| Formula | Symmetry | Theory | Result |
|---|---|---|---|
| rubidium lithium selenide RbLiSe | P4/nmm | r²SCAN+rVV10 | mean phonon frequency ⟨ω⟩ for Rb atoms 79 cm-1; mean phonon frequency ⟨ω⟩ for Li atoms 300 cm-1; mean phonon frequency ⟨ω⟩ for Se atoms 109 cm-1 |
| C15b MgNi4Y | - | r²SCAN | mean phonon frequency ⟨ω⟩ for Y atoms 156 cm-1; mean phonon frequency ⟨ω⟩ for Mg atoms 237 cm-1; mean phonon frequency ⟨ω⟩ for Ni atoms 184 cm-1 |
| indium sulfide In2S5 | Cc | r²SCAN+rVV10 | mean phonon frequency ⟨ω⟩ for In atoms 112 cm-1; mean phonon frequency ⟨ω⟩ for S atoms 240 cm-1 |
| zinc-blende mercury selenide | - | r²SCAN+rVV10 | mean phonon frequency ⟨ω⟩ for Hg atoms 56 cm-1; mean phonon frequency ⟨ω⟩ for Se atoms 145 cm-1 |
| Fr4RbHg3F12 | Im-3m | r²SCAN | average phonon frequency 135 cm-1; equivalent Debye temperature for the first phonon frequency moment 260 K; width of the largest phonon bandgap 34 cm-1; zero-point vibrational energy 25.2 meV/atom; specific heat at constant volume at 298 K 0.262 J g⁻¹ K⁻¹ |
| ZnSeO3 (zinc selenite) | Pbca | r²SCAN | mean phonon frequency ⟨ω⟩ for Zn atoms 171 cm-1; mean phonon frequency ⟨ω⟩ for Se atoms 260 cm-1; mean phonon frequency ⟨ω⟩ for O atoms 440 cm-1 |
| GaCrWO6 | P42nm | r²SCAN+U | mean phonon frequency ⟨ω⟩ for Ga atoms 225 cm-1; mean phonon frequency ⟨ω⟩ for Cr atoms 316 cm-1; mean phonon frequency ⟨ω⟩ for W atoms 188 cm-1; mean phonon frequency ⟨ω⟩ for O atoms 483 cm-1 |
| MgCu4Sn-type MgNi4Pr | - | r²SCAN | mean phonon frequency ⟨ω⟩ for Pr atoms 124 cm-1; mean phonon frequency ⟨ω⟩ for Mg atoms 222 cm-1; mean phonon frequency ⟨ω⟩ for Ni atoms 170 cm-1 |